Simulation summary

Task: estimate the scalar-relativistic LDA result for a two-atom system of uncharged H and Hg in free space (pair energy minus the sum of the isolated-atom energies, lowest state found) (remark: not checked against measurements).
Answer: interaction energy ΔE<sub>int</sub> at 0.7 Å 44.90 eV, interaction energy ΔE<sub>int</sub> at 0.8 Å 26.46 eV, interaction energy ΔE<sub>int</sub> at 0.9 Å 15.62 eV, interaction energy ΔE<sub>int</sub> at 1 Å 9.039 eV, interaction energy ΔE<sub>int</sub> at 1.1 Å 4.977 eV and interaction energy ΔE<sub>int</sub> at 1.2 Å 2.469 eV

Task: estimate the HSE06 result for chromium replacing aluminum in Al<sub>2</sub>MgO<sub>4</sub> spinel (remark: less sure for a partly filled d or f shell; the host's gap may be too narrow; this method missed its lab check).
Answer: trap level E<sub>t</sub> − E<sub>v</sub> (+1/0) 1.48 eV, trap depth E<sub>c</sub> − E<sub>t</sub> (+1/0) 5.70 eV, trap level E<sub>t</sub> − E<sub>v</sub> (0/−1) 6.04 eV and trap depth E<sub>c</sub> − E<sub>t</sub> (0/−1) 1.14 eV

Task: estimate the DLPNO-CCSD(T)/CBS//B3LYP-D4 plus ωB97M-V/SMD solvation result for the H<sub>2</sub>O<sub>2</sub> + SiH(OH)(SiH<sub>3</sub>)<sub>2</sub> reaction yielding H<sub>2</sub>O + Si(OH)<sub>2</sub>(SiH<sub>3</sub>)<sub>2</sub> in water (in pure water, 1 M undissociated molecules, continuum solvation only) (remark: checked against only a few measurements).
Answer: Δ<sub>r</sub>G(25 °C) -441.7 kJ/mol

Task: estimate the ωB97M-V/SMD//B3LYP-D4 with 12 explicit outer waters result for the aqueous conversion of Ti(OH)<sub>4</sub>(H<sub>2</sub>O)<sub>2</sub>, HSO<sub>4</sub>⁻ and H⁺ into TiO(SO<sub>4</sub>)(H<sub>2</sub>O)<sub>4</sub> plus H<sub>2</sub>O (ligand, in any protonation state: sulfate) (remark: not checked against measurements, and ωB97M-V/SMD's mean absolute error on binding constants is 1.8 log units).
Answer: log10(K<sub>eq</sub>) at T = 25 °C 10.3 and standard Gibbs free energy change for the reaction at 25 °C -59.0 kJ/mol